Calculated properties

When OC(O)CC(O)O(ads) → CC(O)O(ads) + CO₂(ads) on Ir(100) is calculated with rev-vdW-DF2, the breaking C–C bond length in the transition state is 2.08 Å, the imaginary frequency of the transition state (magnitude, rigid slab) is 370 cm-1, the Q_ads^TS (Bader, net) is -1.10 e and the ZPE correction to the forward barrier is -0.06 eV.